Calculated properties

According to RPBE//rev-vdW-DF2, AlH(hfac)* dissociation to AlH* + hfac* on the (0001) face of ruthenium (hfac: hexafluoroacetylacetonate) (remark: this method puts whole depositions too far uphill) has a ΔE_rxn (species adsorbed separately) of 1.05 eV.
According to rev-vdW-DF2//r2SCAN+rVV10, the reaction MoO2Cl2 → MoOCl2* + O* at a full inhibitor layer of acetylacetone (enol) (bound by Hacac → C5H7O2* + ½ H2; 3.3 per nm²) on Mo (110), bare (cell footprint 1.54 nm²) (remark: not checked against measurements; the inhibitors move aside, over an unknown barrier) has an E(adsorbed products) − E(separated reactants) of -1.66 eV.
At the rev-vdW-DF2//r2SCAN+rVV10 level, the etch step (*O)3Hf(OH) + HCl(g) → (*O)3HfCl + H2O(g) (HCl replacing OH; Hf in place of the reacting Si atom) on α-cristobalite SiO₂(101) slab terminated by 4.9 single Si–OH groups per nm² of surface (computational cell spanning 1.63 nm² in the surface plane) (remark: not checked against measurements) shows an overall reaction energy (isolated reactants to isolated products) of -0.33 eV, a reaction energy from separated reactants to adsorbed products of -0.93 eV and an E_des of the gaseous product of 0.60 eV.
At the rev-vdW-DF2 level, the reaction Zr(CH3)Cp2* → Zr(CH3)(Cp)* + (Cp)* on Si-terminated ZrSi2(021) (axes c < a < b) (remark: this method puts whole depositions too far uphill) shows a ΔE_rxn (species adsorbed separately) of -0.24 eV.
At the optB88-vdW//rev-vdW-DF2 level, the elementary step CH₂CHCCH₂* + O* → CH₂CHCCH* + OH* on Rh(211) (remark: not checked against measurements) shows a ΔE_rxn (species adsorbed separately) of -0.54 eV.
At the rev-vdW-DF2 level, the reaction Ti(N(CH3)2)4* → Ti(CH3NCH2)(N(CH3)2)3* + H* on Al-terminated Al3Ti(110) (remark: this method puts whole depositions too far uphill) shows a ΔE_rxn (species adsorbed separately) of 0.13 eV.
At the rev-vdW-DF2//r2SCAN+rVV10 level, the reaction Si2H6 → SiH3* + SiH3* on unpassivated, adsorbate-free p(2x2) Si(100) with asymmetric surface dimers (cell footprint 1.18 nm²) (remark: not checked against measurements) shows an E(adsorbed products) − E(separated reactants) of -2.38 eV.
According to HSE06-D3(BJ)//r2SCAN+rVV10, the etch step *HfF2 + HF(g) → *HfF2-F + H (on 1 O) (HF splitting its H-F bond) on fluorinated monoclinic HfO2(001), with 7.6 bridging F per nm² (simulation cell with a 1.06 nm² cross-section parallel to the surface) (remark: not checked against measurements; the surface is metastable, as it has a lower form) has a reaction energy from the separated reactants to the product of -1.54 eV.
At the optB88-vdW//r2SCAN+rVV10 level, the reaction PhCOOH → C7H5O2* + H* (by C-H scission; PhCOOH = benzoic acid) on Cu (111), bare (cell footprint 0.88 nm²) (remark: not checked against measurements) shows an E(adsorbed products) − E(separated reactants) of 0.43 eV.
According to optB88-vdW//rev-vdW-DF2, the reaction Ir(CF3C(O)CC(CF3)O)* → Ir* + CF3C(O)CC(CF3)O* on Ir(111) (remark: this method puts whole depositions too far uphill) has a ΔE_rxn (species adsorbed separately) of 0.31 eV.
At the rev-vdW-DF2 level, I atom transfer from adsorbed AlHI to the Al-terminated θ-CuAl₂(001) surface, leaving AlH* (remark: this method puts whole depositions too far uphill) shows a ΔE_rxn (species adsorbed separately) of -0.05 eV.
According to r2SCAN+rVV10, the reaction Al-N + H2 → Al-H + H-N of one molecule with one Al-N bond in AlN in non-crystalline form (for one 1.97 Å Al–N linkage taken as typical, its attacked Al having 4 bonds to N and its outgoing N bridging 4 Al at 89°, 107° and 112° to the linkage) (remark: this method missed its lab check on reaction energies; a learned potential made the glass; other bonds change too; the search is unsure in glasses with a metal) has a ΔEr with respect to the isolated gas molecule and the empty glass host (exothermic if < 0) of 0.93 eV.
At the RPBE//rev-vdW-DF2 level, the reaction Al(C2H5)* + H* → Al* + C2H6* on Al/Sc-terminated Al3Sc(111) (remark: this method puts whole depositions too far uphill) shows a ΔE_rxn (species adsorbed separately) of 0.12 eV.
At the ωB97M-V//r2SCAN+rVV10 level, the reaction N-H* + HfCl4 → N-HfCl3* + HCl at a full inhibitor layer of butylamine (bound by BuNH2 → C4H11N*; 1.7 per nm²) on amorphous Si₃N₄ surface with 4.3 NH₂ nm⁻² and 4.3 NH nm⁻² (cell footprint 1.16 nm²) (remark: not checked against measurements; its edge-sharing tetrahedra may be unusually reactive; one patch of a glass that a learned potential made; the slab has a lower form) shows an overall reaction energy, separated reactants to separated products of -1.51 eV.
According to r2SCAN+rVV10//rev-vdW-DF2, the elementary step CH₃I* → CH₃* + I* on the Ru/Si-terminated (110) surface of RuSi in the CsCl structure type (remark: not checked against measurements) has a ΔE_rxn (species adsorbed separately) of -0.81 eV.
According to r2SCAN+rVV10//rev-vdW-DF2, CH₃OH(ads) → CH₃(ads) + OH(ads) on RhSi(011) with Si termination, MnP structure type, axes b < a < c (remark: not checked against measurements) has a ΔE_rxn (species adsorbed separately) of -1.83 eV.
At the optB88-vdW//rev-vdW-DF2 level, the reaction Pt(CH3)2(cod)* + H* → Pt(CH3)(cod)* + CH4* on Si-terminated PtSi(011) (axes b < a < c) (cod: 1,5-cyclooctadiene) (remark: this method puts whole depositions too far uphill) shows a ΔE_rxn (species adsorbed separately) of -0.34 eV.